Compound	Case	Theory	Remark	Harmonic wavenumber [cm-1]
amorphous SiO2 with 4.1 OH per nm²	band of the Si-O stretch of OH bonded to Si (mixed with the bend of OH bonded to Si; the lower in wavenumber of 2 such; one mode per cell) at the reacting site after the step O-H* + Si(nPr)Cl3 → O-Si(nPr)Cl2* + HCl, 1.5 nm² cell	r2SCAN+rVV10	such values missed their lab check in r2SCAN+rVV10; one small patch, and a learned potential made the glass; the product may have lower forms	905